Computed values

formula; space group; system; functional; remark; (-2/-1) thermodynamic transition level above the valence band edge [eV]; (-2/-1) thermodynamic transition level below the conduction band edge [eV]
monoclinic HfO2; P21/c; interstitial Ti, net spin 1 μB at charge -1 and 0 μB at charge -2; HISS; this method missed its lab check; 6.35; 0.23